At the transition-state theory on r2SCAN+rVV10 (no better than guessing on published processes) level, the initial uptake of W(CO)6 with no inhibitor on TiN(100) (bare) versus OH-terminated a-Al2O3 at 7.2 per nm² (precursor supplied at 10 Pa) (remark: this method missed its lab check on sticking probabilities; first steps on ideal surfaces, not a film's selectivity; one patch of a glass that a learned potential made; the limits are for a further step that takes 1 s or no time; the slab has a lower form; this approach missed its lab check on selectivity) shows a lower limit of log10 of the uptake rate on TiN(100) over that on Al2O3 (250 °C) of 8.3, a lower limit of log10 of the uptake rate on TiN(100) over that on Al2O3 (350 °C) of 4.7, a upper limit of log10 of the uptake rate on TiN(100) over that on Al2O3 (250 °C) of 10.5 and a upper limit of log10 of the uptake rate on TiN(100) over that on Al2O3 (350 °C) of 9.5.